Calculated properties

r2SCAN+U gives Co2F6Mn (No. 8) a formation energy of -2.53 eV per atom.